Simulation summary

cubic Ca6TaO8 (calcium tantalum oxide) [Fm-3m, no. 225], (111) facet, a half layer of Ca termination above O by r2SCAN → γ_surf 0.7 J/m2
CdI2-type tin(IV) selenide (0001), Se termination above Sn by r2SCAN+rVV10 → γ_surf 0.1 J/m2
tetragonal MnCo4Ge6 (manganese cobalt germanide) [I-42m, no. 121], (001) facet, 2 Ge termination above 2 Co by r2SCAN → γ_surf 1.5 J/m2
tetragonal lutetium tantalate (101) [I41/a, no. 88], O termination above Lu by r2SCAN → γ_surf 1.2 J/m2
tetragonal BaFeNiAs2 (barium iron nickel arsenide) [I-4m2, no. 119], (001) facet, a half layer of Ba termination above As by r2SCAN → γ_surf 0.7 J/m2
orthorhombic LaZr2F11 (lanthanum zirconium fluoride) [Ibam, no. 72], (100) facet, 2 F termination above ZrF by r2SCAN → γ_surf 0.6 J/m2
β-Cu2P2O7 [C2/m], (110) surface, ending in O over O and Cu by r2SCAN → γ_surf 0.6 J/m2
monoclinic potassium hexachlororuthenate(IV) [C2/m, no. 12], (11-1) facet, KCl2 termination above Cl by r2SCAN+rVV10 → γ_surf 0.2 J/m2
monoclinic SrCuSbOSe2 (001) [P21/m, no. 11], Cu termination above Se by r2SCAN → γ_surf 0.5 J/m2
orthorhombic Be2PN3 (010) [Cmc21, no. 36], Be2PN3 termination above Be2PN3 by r2SCAN → γ_surf 1.9 J/m2
InGaBi2 [I-42d], (101) surface, ending in half a plane of Bi over In by r2SCAN+rVV10 → γ_surf 0.5 J/m2
diopside-type CaMgGe2O6 (001), O termination above O, O and Ge by r2SCAN → γ_surf 1.1 J/m2
BiGaO3 [Pcca], (100) surface, ending in half a plane of O over O and BiGa by r2SCAN → γ_surf 0.7 J/m2
rhombohedral Ba4HfRu3O12 (barium hafnium ruthenium oxide) [R-3m, no. 166], (01-12) facet, BaO termination above BaO2 by r2SCAN → γ_surf 1.0 J/m2
orthorhombic YSc intermetallic [Pmma, no. 51], (100) facet, YSc termination above YSc by r2SCAN → γ_surf 1.1 J/m2
orthorhombic MgPd5 intermetallic [Cmmm, no. 65], (010) facet, 2 Pd termination above MgPd by r2SCAN → γ_surf 1.7 J/m2
monoclinic Ag2VO(P2O7) [P21/c, no. 14], (010) facet, O termination above Ag by r2SCAN+U → γ_surf 0.3 J/m2
Zr6FeGa2 [P-62m], (10-10) surface, ending in Zr over Ga by r2SCAN → γ_surf 1.7 J/m2
MgIn2S4 [Fd-3m], (110) surface, ending in half a plane of S over half a plane of In, half a plane of S and MgInS2 by r2SCAN → γ_surf 0.7 J/m2
orthorhombic AuV2S4 (gold vanadium sulfide) [Imm2, no. 44], (010) facet, a half layer of Au termination above 2 S by r2SCAN → γ_surf 0.8 J/m2
tetragonal MnCo3Ga4 intermetallic [P4/mmm, no. 123], (100) facet, a half layer of Ga termination above MnCo3 by r2SCAN → γ_surf 2.0 J/m2
orthorhombic YNiGa intermetallic [Pnma, no. 62], (101) facet, Y termination above YNi by r2SCAN → γ_surf 1.1 J/m2
tetragonal YZnAsO (001) [P4/nmm, no. 129], a half layer of Zn termination above As by r2SCAN → γ_surf 1.2 J/m2
V5Te4 [C2/m], (001) surface, ending in Te over V by r2SCAN → γ_surf 0.3 J/m2
triclinic Ti2Se9 (titanium selenide) [P-1, no. 2], (01-1) facet, 3 Se termination above Se by r2SCAN+rVV10 → γ_surf 0.1 J/m2
Cu3Zn [Pm-3m], (111) surface, ending in Cu3Zn over Cu3Zn by r2SCAN → γ_surf 1.4 J/m2
NaCl-type gadolinium monotelluride (111), a half layer of Gd termination above Te by r2SCAN+rVV10 → γ_surf 1.1 J/m2
SnVO2 [R-3m], (10-11) surface, ending in half a plane of Sn over O by r2SCAN → γ_surf 0.8 J/m2
tetragonal SrRu2Ge2 (strontium ruthenium germanide) [I4/mmm, no. 139], (103) facet, Ru termination above Ge by r2SCAN → γ_surf 1.3 J/m2
orthorhombic ZnFeF4 (zinc iron fluoride) [Cmmm, no. 65], (010) facet, F termination above ZnFeF2 by r2SCAN+U → γ_surf 0.6 J/m2
C15 Laves phase TaV2 (100), a half layer of V termination above Ta by r2SCAN → γ_surf 3.0 J/m2
rock salt barium monoxide (100) [Fm-3m, no. 225], BaO termination above BaO by r2SCAN → γ_surf 0.4 J/m2